Computed values

Crystal & Case & Functional & Remark & Modulus of the in-plane polar displacement uIP (cations relative to anions, slab centre) [Å] & Magnitude of the cation off-centring relative to the anions, perpendicular to the surface, at the centre of the film [Å] \\
\hline
unsupported (100) nanosheet comprising 6 cationic layers of orthorhombic Pbcn-ZrO2 & pristine surface, indexed using lattice parameters 5.0, 5.6 and 5.2 Å & r2SCAN+rVV10 & not checked against measurements; the Pbcn crystal isn't quite a minimum; it may have no barrier to the lower form; only metastable & 0.188 & 0.013 \\
unsupported 6-cation-layer Hf0.5Zr0.5O2 (110) slab cleaved from the tetragonal P42/nmc phase & hkl for a 3.6 × 3.6 × 5.2 Å cell, Hf/Zr planes alternating, 1 × (O → NH) per face per 26 Å² & r2SCAN+rVV10 & not checked against measurements; it may have no barrier to the lower form; only metastable & 0.091 & 0.000 \\